Calculated properties

1. Ag2BeSiS4 (space group I-4, No. 82): DFT (r2SCAN) average volume per atom 19.1 Å^3/atom
2. SrRh3Zn2 (space group P6/mmm, No. 191): DFT (r2SCAN) average volume per atom 17.4 Å^3/atom